Calculated properties

CaCu₂ZnO₄ (P4₂/mmc) / HSE / calculated lowest direct bandgap: 2.73 eV